Computed values

CsK2LaV2O8 in P21/m | r2SCAN shifted to the HSE06 gap | refractive index at long wavelengths: 1.86 | electronic permittivity: 3.47 | refractive index at 589 nm: 1.90 | birefringence at long wavelengths: 0.023 | birefringence at 589 nm: 0.024 | Abbe number: 32
BaCaBiBr in R-3m | r2SCAN shifted to the HSE06 gap + spin-orbit coupling | refractive index at long wavelengths: 2.46 | electronic permittivity: 6.05 | refractive index at 589 nm: 2.97 | birefringence at long wavelengths: 0.042 | birefringence at 589 nm: 0.219 | onset of direct absorption at 1 per μm: 2.20 eV